When an O atom (bonded to 4 Zn; to 1 Ga and 3 Zn without the defect; 3.96 Å from the defect) at interstitial H (charge -1; as a hydroxyl; nearest metals Ga at 2.3 Å, Ga at 2.5 Å, Ga at 2.5 Å, Zn at 3.0 Å and Zn at 3.5 Å) in amorphous Ga-Zn oxide (Ga:Zn = 1:2) is calculated with DFT-r2SCAN (remark: not checked against measurements; a learned potential made the glass; metals trap two of the electrons, and in HSE06 such forms are almost never as stable as charge +1; without the cell's charged background, about 0.2 eV higher per unit of positive charge; with the core hole its sign may differ), the initial-state contribution to the O 1s binding energy shift from the average over O atoms in the defect-free film is 0.03 eV and the change in the atom's initial-state O 1s binding energy on introducing the defect is 0.05 eV. When a nitrogen–titanium defect pair (N(i)–Ti(Hf)) in monoclinic hafnium oxide (total magnetic moment 0 μB for q = -1 and 1 μB for q = -2, metastable configuration at q = -1) is calculated with DFT-HSE06 (remark: one charge is never the lowest (negative U); the host also self-traps holes; such energies were too low in their lab check), the Eem for hole capture at q = -2 (vertical, if radiative) is 3.09 eV and the vertical valence-band-to-defect transition energy, initial charge -1 is 4.98 eV. When Zr at the coincidence interface of Mo(110) with Ti-terminated TiN(111) (one solute atom per 0.98 nm², matched at 14:13 surface cells, rotated by 0.8°, TiN strained by 0.2% and -2.7%) is calculated with RPBE (remark: the same calculation in r2SCAN missed its lab check; an idealized interface, with no sites tried inside the TiN), the Rice-Wang change in work of separation per solute atom, solute on the Mo fracture surface (negative if embrittling) is -1.06 eV. When the YCl3·(CH3)2NNH2 adduct preceding gas-phase protolysis to Y(CH3N(CH3)NH)Cl2 and HCl (2S+1 = 1) is calculated with ωB97X-D3(BJ), the Y–Cl distance (bond broken in the reaction) is 2.49 Å, the Mayer bond order (MBO) of the Y–Cl bond cleaved during the reaction is 0.88, the H–N distance (bond broken in the reaction) is 1.02 Å, the Mayer bond order (MBO) of the H–N bond cleaved during the reaction is 0.95, the r_Y–N (bond formed during the reaction) is 2.38 Å and the yttrium-nitrogen bond order from Mayer analysis for the bond that the reaction forms is 0.54. We ran transition-state theory on RPBE//r2SCAN+rVV10 on the etch step (*O)3SiF + Cl2(g) → (*O)2SiClF + *OCl (Cl2 breaking the Si-O back bond) on OH-terminated SiO2(101) (α-cristobalite, single silanols, 4.9 OH nm⁻²) (1.63 nm² surface cell) (remark: r2SCAN+rVV10 missed its lab check on barriers; a lower path may exist) and found that its log base 10 of the number of barrier crossings per second per open site from the gas at 25 °C and 1 Torr is -60.7, its log base 10 of the number of barrier crossings per second per open site from the gas at 250 °C and 1 Torr is -33.5 and its log base 10 of the number of barrier crossings per second per open site from the gas at 600 °C and 1 Torr is -18.9. When a V_O–2H complex near the Al2O3/Ge(001) interface (interface 1 (upper Ge(001) against Al2O3) + 0.4 Å into a-Al2O3) is calculated with DFT-HSE06 (remark: one site in one model), the integrated spin density in charge state -2 is 0.00 Bohr magnetons. We ran ωB97X-D3(BJ) on gaseous Ge(hmds)2⁺ (doublet, cation of: bis(bis(trimethylsilyl)amido)germanium) and found that its germanium–nitrogen distance (centre to ligand) is 1.775 Å and its N-Ge-N bond angle is 124 deg. We ran PBEsol + Landauer transport on Zn substituting for Cu at the Σ5 (310)[001] symmetric tilt grain boundary in θ-CuAl2 (areal solute density 2.2 atoms/nm²) (remark: the same calculation in r2SCAN missed its lab check on pure metals' clean boundaries; may include another fault beside the boundary; the solute hardly binds there; the solute's site lies off the boundary plane; may not be converged) and found that its solute contribution to the specific grain boundary resistance is 0.039 fΩ m², its resistance-area product is 0.486 fΩ m², its mean reflection coefficient for electrons is 31.7 % and its Landauer conductance divided by cross-sectional area is 0.6528 ×10¹⁵ S/m². We ran transition-state theory on PBEsol with r2SCAN+rVV10's prefactor on a single Ni atom adsorbed at a close-packed step of Pt(100) (remark: the same calculation in r2SCAN+rVV10 missed its lab check on barriers; the prefactor is assumed, and may be tenfold off) and found that its exchange rate per path for step descent at 25 °C is 3.8e-06 s⁻¹, its exchange rate per path for step descent at 100 °C is 0.016 s⁻¹, its exchange rate per path for step descent at 250 °C is 220 s⁻¹ and its exchange rate per path for step descent at 400 °C is 42000 s⁻¹. When an adatom of Ta on free-standing monolayer 2H-WS2 is calculated with DFT-HSE06 (remark: the same atoms are lower as another defect; not checked against measurements), the formation energy of the neutral defect relative to bulk bcc Ta is 5.74 eV. We ran RPBE on rescaled r2SCAN geometries on an excess fluorine atom in a-Ti37Al27C36 (in one cell, at the highest saddle of the easiest endless path, with nearby atoms Al 1.73, Ti 2.01, Al 2.54 Å away, without zero-point energy) (remark: not checked against measurements; a cell of the glass isn't fully settled; the settled glass's own saddles weren't calculated, which makes the barrier unsure; for H in metallic glasses such barriers are mostly above the measured ones; a learned potential made the glass) and found that its activation energy Qp for permeation from gaseous F2 on a per-atom basis is -2.03 eV. We ran r2SCAN ΔSCF on r2SCAN+rVV10 geometries on a surface O atom (bonded to Ge, and to Si of the adsorbate; 0.1 Å above the adsorbate-free surface's top heavy atom) beside the adsorbed product of the step O-H* + SiCl4 → O-SiCl3* + HCl on Ge(100)-(2×1) slab with one OH at the same end of every dimer in a row and one H at the opposite end (coverage = 0.78/nm2) (remark: its lab check passed, but had no case like this; the product may have lower forms) and found that its O 1s binding energy (referenced to the vacuum level of the adsorbate-free surface, calibrated to one measured line) is 536.22 eV. When the homogeneous gas reaction in which Rh(CH2CHCH2)(CO)2 and SiCl(CH3)3 swap ligands to yield RhCl(CO)2 and Si(CH2CHCH2)(CH3)3 is calculated with transition-state theory with Eckart tunneling on ωB97M-V//ωB97X-D3(BJ) (remark: not checked against measurements), the log10(k∞/k_coll) at 100 °C is -22.9, the log10(k∞/k_coll) at 200 °C is -19.5, the log10(k∞/k_coll) at 300 °C is -17.3 and the log10(k∞/k_coll) at 400 °C is -15.7. We ran DFT-r2SCAN on one Cl atom captured by the N monovacancy in tantalum nitride (P-6m2) (Cl coordinated by 6 Ta and 8 N) (remark: not checked against measurements; the small cell strains the interstitial, raising its energy) and found that its interstitial Cl–vacancy binding energy without zero-point correction (positive = attractive) is 8.56 eV and its Eb of interstitial Cl to the vacancy (with ZPE, Eb > 0 for attraction) is 8.56 eV. We ran PBE0-D3(BJ) on r2SCAN+rVV10 geometries on the reaction Si-O + CH3OH → Si-OCH3 + H-O of one molecule with one Si-O bond in organosilicate glass (SiCOH) with CH2 as a quarter of its bridges (modelled as Si32C16O48H32) (at one 1.63 Å bond picked for a low transition state, with the attacked Si bonded to 4 O, and the leaving O to 2 Si at an angle of 134° to the bond) (remark: the glass is a bond-switching model) and found that its calculated HOMO–LUMO gap at Γ of the initial molecule-free cell is 7.13 eV, its calculated band gap Eg of the simulation cell (Γ point, pre-reactive complex) is 6.88 eV, its calculated Eg(Γ) at the transition state is 7.03 eV and its calculated Eg(Γ) of the product cell is 7.07 eV. When Pca2₁ Hf0.5Zr0.5O2 with 12.5% Y on cation sites, compensated by vacancies on 3.12% of O sites (film constrained in plane to the (001) net of the polar phase, biaxially strained by -2%, own lowest-energy orientation, alloy modeled by one Hf14Zr14Y4O62 SQS) is calculated with r2SCAN+rVV10 (remark: not checked against measurements), the min(apc, bpc, cpc) is 4.977 Å, the length of the middle pseudocubic axis is 5.150 Å and the length of the longest pseudocubic cell edge is 5.296 Å.